Computed values

When the (100) surface of Si3C2Ge (I-4m2) (6.5 Å film) is calculated with revPBE+D3(BJ), the DOS within ~0.2 eV of E_F is 0.195 states/eV per atom.

When the (0 0 1) face of NbW2Si6 (Fmmm) (6.8-Å-thick slab) is calculated with PBEsol, the DOS within ~0.2 eV of E_F is 0.638 states/eV per atom.

We ran r2SCAN on the (11-20) face of HfZrCO (R3m) (9.7-Å-thick slab) and found that its DOS within ~0.2 eV of E_F is 0.357 states/eV per atom.

We ran PBEsol on the (11-20) face of ZrNbCN (P3m1) (6.2-Å-thick slab) and found that its DOS within ~0.2 eV of E_F is 0.526 states/eV per atom.

When the (0 0 1) face of tetragonal cesium superoxide (17.9-Å-thick slab) is calculated with PBE+D3(BJ), the DOS within ~0.2 eV of E_F is 2.187 states/eV per atom.

We ran r2SCAN on NbWSi4 (Cmmm) and found that its DOS within ~0.2 eV of E_F is 0.240 states/eV per atom.

When the (100) surface of γ''-Ni3Nb (I4/mmm) (7.3 Å film) is calculated with PBEsol, the DOS within ~0.2 eV of E_F is 1.055 states/eV per atom.

We ran LDA on the (0 0 1) face of orthorhombic dinickel germanide (10.9-Å-thick slab) and found that its DOS within ~0.2 eV of E_F is 0.544 states/eV per atom.

When TiSnS2Se2 (Cm) is calculated with LDA, the DOS within ~0.2 eV of E_F is 0.269 states/eV per atom.

We ran PBEsol on the (010) surface of Pt2Mo-type VNi2 (Immm) (3.5 Å film) and found that its DOS within ~0.2 eV of E_F is 2.163 states/eV per atom.

We ran PBE+D3(BJ) on the (1 1 0) face of Li2ZnGe (F-43m) (6.5-Å-thick slab) and found that its DOS within ~0.2 eV of E_F is 0.347 states/eV per atom.

When a two-dimensional (2D) nanosheet of ordered Ta0.75Nb0.25S2 (P-3m1) (1L nanosheet) is calculated with rVV10 (remark: doubtful), the DOS within ~0.2 eV of E_F is 0.504 states/eV per atom.

We ran PBE on the (1 0 0) face of Fe3Co2Pd (Cmmm) (4.0-Å-thick slab) and found that its DOS within ~0.2 eV of E_F is 0.887 states/eV per atom, its spin polarization ratio near the Fermi energy is -71.86 % and its maximum spin magnetic moment on a single atom is 3.058 μ_B.

When the (11-20) face of CoAgAl4 (R-3m) (6.2-Å-thick slab) is calculated with r2SCAN, the DOS within ~0.2 eV of E_F is 0.563 states/eV per atom.

When nickel monoboride (NiB) (Cmcm) is calculated with BLYP, the DOS within ~0.2 eV of E_F is 0.283 states/eV per atom and the average Fermi velocity is 4.787 10⁵ m/s.

We ran PBEsol on the (1 1 0) face of TiVC2 (P4/mmm) (12.6-Å-thick slab) and found that its DOS within ~0.2 eV of E_F is 0.353 states/eV per atom.